DFT results

| Compound | Space group | Method | Remark | Result |
|---|---|---|---|---|
| CsGdTe₄ | P4/nbm | r2SCAN+rVV10 and PBEsol | - | ε_inf 11.1; ε_ion 2.91; refractive index n 3.33; optical anisotropy Δn 1.489; reflectance in the transparent region below the gap 0.290; electronic dipole polarizability 41.1 Å³ per formula unit |
| CaNb2O3(PO4)2 | C2/c | HSE06 | - | ε_inf 3.61; refractive index n 1.90; optical anisotropy Δn 0.074; reflectance in the transparent region below the gap 0.096; electronic dipole polarizability 23.4 Å³ per formula unit |
| potassium triselenide | Cmc2₁ | HSE06 | - | ε_inf 5.07; refractive index n 2.25; optical anisotropy Δn 0.727; reflectance in the transparent region below the gap 0.148; electronic dipole polarizability 20.5 Å³ per formula unit |
| Ag2CuMnO4 | P2/m | HSE06 | - | ε_inf 6.79; refractive index n 2.61; optical anisotropy Δn 0.245; reflectance in the transparent region below the gap 0.198; electronic dipole polarizability 15.1 Å³ per formula unit |
| Bi₆ZrO₈(PO₄)₂ | C2 | r²SCAN | - | ε_inf 4.68; ε_ion 32.6; refractive index n 2.16; optical anisotropy Δn 0.123; reflectance in the transparent region below the gap 0.135; electronic dipole polarizability 47.0 Å³ per formula unit |
| 2H delafossite cuprous ferrite | - | HSE06 | - | ε_inf 6.19; refractive index n 2.49; optical anisotropy Δn 0.203; reflectance in the transparent region below the gap 0.182; electronic dipole polarizability 6.91 Å³ per formula unit |
| Na₂Ti₃Cl₈ | C2/m | HSE06 | - | ε_inf 2.86; refractive index n 1.69; optical anisotropy Δn 0.126; reflectance in the transparent region below the gap 0.066; electronic dipole polarizability 29.1 Å³ per formula unit |
| Ba2SrB2S6 | C2/m | HSE06 | - | ε_inf 4.33; refractive index n 2.08; optical anisotropy Δn 0.254; reflectance in the transparent region below the gap 0.123; electronic dipole polarizability 34.3 Å³ per formula unit |
| LaY15O24 | C2 | HSE06 | - | ε_inf 3.57; refractive index n 1.89; optical anisotropy Δn 0.002; reflectance in the transparent region below the gap 0.095; electronic dipole polarizability 66.7 Å³ per formula unit |
| CdAu₂F₈ | P4/mcc | HSE06 | - | ε_inf 2.53; refractive index n 1.59; optical anisotropy Δn 0.067; reflectance in the transparent region below the gap 0.052; electronic dipole polarizability 13.8 Å³ per formula unit |
| LiHoS2 | R-3m | HSE06 | - | ε_inf 5.20; refractive index n 2.28; optical anisotropy Δn 0.183; reflectance in the transparent region below the gap 0.152; electronic dipole polarizability 11.2 Å³ per formula unit |
| Ca₂Bi₂O₅ | P2₁/c | r²SCAN | has imaginary modes | ε_inf 4.90; refractive index n 2.21; optical anisotropy Δn 0.295; reflectance in the transparent region below the gap 0.143; electronic dipole polarizability 19.2 Å³ per formula unit; ω_LO,max 649 1/cm |
| CsP₄N₇ | Pnma | HSE06 | - | ε_inf 3.98; refractive index n 1.99; optical anisotropy Δn 0.028; reflectance in the transparent region below the gap 0.110; electronic dipole polarizability 17.5 Å³ per formula unit |
| Ca₂ZnAsN | P2₁/m | HSE06 | - | ε_inf 7.30; refractive index n 2.70; optical anisotropy Δn 0.338; reflectance in the transparent region below the gap 0.211; electronic dipole polarizability 15.8 Å³ per formula unit |
| Ga₂CrMoO₆ | C2/c | r2SCAN+U and HSE06 | - | ε_inf 4.20; ε_ion 4.88; refractive index n 2.05; optical anisotropy Δn 0.135; reflectance in the transparent region below the gap 0.118; electronic dipole polarizability 13.9 Å³ per formula unit |
| RhPSe | P2₁3 | r²SCAN | - | ε_inf 17.4; ε_ion 3.13; refractive index n 4.17; optical anisotropy Δn 0.000; reflectance in the transparent region below the gap 0.376; electronic dipole polarizability 9.98 Å³ per formula unit |
| AuV₃O₉ | C2/c | HSE06 | - | ε_inf 4.04; refractive index n 2.01; optical anisotropy Δn 0.216; reflectance in the transparent region below the gap 0.112; electronic dipole polarizability 25.7 Å³ per formula unit |
| AgPdF₆ | P-1 | r2SCAN and HSE06 | - | ε_inf 3.60; ε_ion 2.31; refractive index n 1.90; optical anisotropy Δn 0.148; reflectance in the transparent region below the gap 0.096; electronic dipole polarizability 11.8 Å³ per formula unit |
| Sr₃ScCrO₆ | R-3c | r2SCAN+U and HSE06 | - | ε_inf 3.84; ε_ion 9.35; refractive index n 1.96; optical anisotropy Δn 0.134; reflectance in the transparent region below the gap 0.105; electronic dipole polarizability 17.2 Å³ per formula unit |
| Sr₂(NO₃)(OH)₃ | P-62m | r²SCAN | - | ε_inf 2.70; ε_ion 5.41; refractive index n 1.64; optical anisotropy Δn 0.080; reflectance in the transparent region below the gap 0.059; electronic dipole polarizability 11.6 Å³ per formula unit |
| Er2(C2O4)(HPO3)2·4H2O | P-1 | HSE06 | - | ε_inf 2.53; refractive index n 1.59; optical anisotropy Δn 0.083; reflectance in the transparent region below the gap 0.052; electronic dipole polarizability 24.5 Å³ per formula unit |
| Y₄MnSe₇ | Cm | r2SCAN+rVV10 and HSE06 | - | ε_inf 7.32; ε_ion 20.3; refractive index n 2.71; optical anisotropy Δn 0.077; reflectance in the transparent region below the gap 0.212; electronic dipole polarizability 48.1 Å³ per formula unit |
| CaCd₂As₂ | P-3m1 | r²SCAN | - | ε_inf 11.6; ε_ion 10.1; refractive index n 3.41; optical anisotropy Δn 0.114; reflectance in the transparent region below the gap 0.299; electronic dipole polarizability 22.6 Å³ per formula unit |
| CsGd(CO₃)₂ | P-1 | r2SCAN and HSE06 | - | ε_inf 2.76; ε_ion 5.04; refractive index n 1.66; optical anisotropy Δn 0.073; reflectance in the transparent region below the gap 0.062; electronic dipole polarizability 12.6 Å³ per formula unit |
| Tl₂WCl₆ | I4/mmm | HSE06 | - | ε_inf 3.96; refractive index n 1.99; optical anisotropy Δn 0.046; reflectance in the transparent region below the gap 0.110; electronic dipole polarizability 27.9 Å³ per formula unit |
| Y₂CoF₈ | C2/m | HSE06 | - | ε_inf 2.31; refractive index n 1.52; optical anisotropy Δn 0.047; reflectance in the transparent region below the gap 0.043; electronic dipole polarizability 10.5 Å³ per formula unit |
| HfZr₂Ni₄Sb₄ | I-42m | r²SCAN | - | ε_inf 17.8; ε_ion 3.80; refractive index n 4.22; optical anisotropy Δn 0.028; reflectance in the transparent region below the gap 0.381; electronic dipole polarizability 44.6 Å³ per formula unit |
| CaPdF₆ | R-3 | r²SCAN | - | ε_inf 2.58; ε_ion 2.59; refractive index n 1.61; optical anisotropy Δn 0.028; reflectance in the transparent region below the gap 0.054; electronic dipole polarizability 9.37 Å³ per formula unit |
| Cs₂CoO₃ | Cmce | r2SCAN+U and HSE06 | - | ε_inf 3.66; ε_ion 5.52; refractive index n 1.91; optical anisotropy Δn 0.157; reflectance in the transparent region below the gap 0.098; electronic dipole polarizability 14.6 Å³ per formula unit |
| CaTiWO₆ | P-31c | HSE06 | - | ε_inf 4.19; refractive index n 2.05; optical anisotropy Δn 0.389; reflectance in the transparent region below the gap 0.118; electronic dipole polarizability 14.0 Å³ per formula unit |
| GdAgSe₂ | I4₁md | HSE06 | - | ε_inf 7.66; refractive index n 2.77; optical anisotropy Δn 0.142; reflectance in the transparent region below the gap 0.220; electronic dipole polarizability 16.2 Å³ per formula unit |
| FePdTeO₆ | P4₂nm | PBEsol+U | - | ε_inf 12.0; ε_ion 8.72; refractive index n 3.47; optical anisotropy Δn 0.028; reflectance in the transparent region below the gap 0.305; electronic dipole polarizability 18.9 Å³ per formula unit |